Simulation summary

Calculations on Ca2NiPdZn (Imm2) with r2SCAN meta-GGA yield a states at the Fermi level of 0.45 per eV per atom.

With r2SCAN shifted to the HSE06 gap, we obtain for CaCu$_{2}$O$_{2}$ (I4$_{1}$/amd) a calculated onset above band gap of 0.01 eV, an onset of direct absorption at 10 per μm of 3.28 eV, a direct absorption at 589 nm of 0.00 per μm and an efficiency of an ideal solar cell 0.5 μm thick by direct absorption of 7.6 %.